{"formula": "GaAl₃La₂", "sg": "Pmm2", "xc": "HISS", "remark": "doubtful", "density of states within about 0.2 eV of the Fermi level [states/eV per atom]": 0.454}
{"formula": "HgCdZn₂S₃Se", "sg": "Pm", "case": "ε_biax = +2.4% in the (001) plane", "xc": "DFT (r2SCAN)", "lowest optical phonon at the zone centre (negative if imaginary) [cm⁻¹]": 30.22}